{"formula": "β-gallium sesquioxide", "sg": "C2/m, monoclinic", "case": "lithium substitutional on gallium adjacent to an iron substitutional on gallium, charge -1, spin 2, on the Ga site with 4 O at a mean 1.84 Å and the Ga site with 6 O at a mean 2.00 Å, about C1 symmetry, nucleus: Fe with 6 O at 1.70 to 2.12 Å, part of the defect and with the most spin", "xc": "PBEsol on HSE06 geometries", "remark": "transition-metal guests' couplings missed their lab check; the orbital term is left out, and may be large", "⁵⁷Fe Fermi contact coupling [MHz]": -14.8, "anisotropic ⁵⁷Fe hyperfine coupling constant b (A∥ = a + 2b) [MHz]": -4.57}